According to RPBE//rev-vdW-DF2, the step in which adsorbed CH<sub>3</sub>CHC(C)O and adsorbed O react to give adsorbed CH<sub>2</sub>CHC(C)O and adsorbed OH on Ru(10-15) has an activation energy E<sub>a</sub> (reference: reactants adsorbed separately) of 1.92 eV. According to optB88-vdW//rev-vdW-DF2, the step in which adsorbed NH<sub>3</sub> and adsorbed F react to give adsorbed NH<sub>2</sub> and adsorbed HF on Mo(111) (remark: the same calculation in rev-vdW-DF2 missed its lab check; a lower minimum lies just before the saddle) has an activation energy E<sub>a</sub> (reference: reactants adsorbed separately) of 0.98 eV. At the rev-vdW-DF2 level, the step in which adsorbed CH<sub>2</sub>C and adsorbed O react to give adsorbed CHC and adsorbed OH on Ir(211) (remark: this method missed its lab check; a lower path, on which other bonds change too, may exist) shows an activation energy E<sub>a</sub> (reference: reactants adsorbed separately) of 1.64 eV. At the optB88-vdW//rev-vdW-DF2 level, the surface reaction Al(CH3)3(ads) + RhCl3(ads) → Al(CH3)3Cl(ads) + RhCl2(ads) on Rh(111) (remark: the same calculation in rev-vdW-DF2 missed its lab check; close to its periodic image, so may depend on the cell's size; only an estimate, as no saddle converged; further bonds break past the saddle; the top lies below the separated reactants or products) shows an activation energy E<sub>a</sub> (reference: reactants adsorbed separately) of 0.57 eV.